DFT results

[SevenNet-l3i5 (machine-learned potential)] orthorhombic ruthenium iridium niobium oxide RuIr2NbO8 (Imm2, no. 44), +4.5% shear strain between [100] and [010]: strain energy = 1.441 meV/atom, shear component of the stress tensor = 0.958 GPa
[SevenNet-l3i5 (machine-learned potential)] trigonal ordered ScIn0.5Ga0.5O3 (P-3m1, no. 164): volume = 12.6 Å^3/atom
[PET-OMat-S (machine-learned potential)] hexagonal hafnium vanadium nitride HfVN2 (P-6m2, no. 187): volume = 12.2 Å^3/atom
[PBE] corundum V2O3 (R-3c, no. 167) (remark: doubtful): DOS within ~0.2 eV of EF = 0.271 states/eV per atom, spin polarization near the Fermi level = 30.15 %
[RPBE] trigonal lithium ruthenium sulfide LiRu3S6 (P-3m1, no. 164) (remark: doubtful: it includes the strain energy of another functional's geometry): ΔHf = -0.24 eV/atom
[GW (G₀W₀@PBEsol)] tetragonal ordered Hf0.5Zr0.5O2 (P-4m2, no. 115): calculated minimum direct energy gap = 6.053 eV
[PBEsol] trigonal Pr2CN2O2 (P-3m1, no. 164), +0.75% uniaxial strain along [11-20]: mean ε_trans = -0.211 %
[PET-MAD-S 1.6 (machine-learned potential)] rhombohedral ordered PbSe0.25Te0.75 (R-3m, no. 166), -3% uniaxial strain along [11-20]: volume = 33.4 Å^3/atom